First-principles data

Compound; Space group; System; Functional; Result
Li4MgZn2S5; P-4m2, no. 115; phosphorus dopant on a sulfur site (P_S); the study of a defect (r2SCAN, against HSE06's band edges); "formation energy of the defect with the Fermi level at mid-gap, under growth conditions that favour it 1.16 eV; peak position of the acceptor luminescence band 1.81 eV"
Na3Pt; P63/mmc, no. 194; compare: elements; PBEsol; "GGA-PBEsol atomic volume 23.57 Å3/atom; E_f (PBEsol) 0.032 eV per atom"
Rb8WMo8Sb6TeO48; C2; -; HSE06; calculated SOC-corrected band gap 1.62 eV
BaPt2O4; P-1; -; HSE06; calculated Eg 0.0 eV
Ag8Au2Te5Br30; P-1, no. 2; -; r²SCAN; calculated direct band gap 1.86 eV
AgMg2GaS4; I-42m, no. 121; -; the study of doping limits (r2SCAN, against HSE06's band edges); "E_CBM − E_pin for n-type doping 0.85 eV; p-type doping limit above the VBM 0.83 eV"
Ti2AgN; P4/nmm, no. 129; -; r²SCAN; "D_calc 6.69 g/cm^3; formation energy ΔEcp relative to the most competing phases 84 meV atom⁻¹; cohesive energy 5.27 eV per atom; N(EF) 0.46 per eV per atom"
Li2CdAs4O12; R-3; -; r2SCAN+rVV10; magnetic moment per atom 0.0 μB per atom